[rev-vdW-DF2] a single Fe adatom on bare GaN(10-10), unreacted with the surface (remark: the same calculation in r2SCAN+rVV10 missed its lab check; the intact adatom is only metastable): adsorption energy relative to the isolated gas-phase atom (positive = exothermic) = 2.64 eV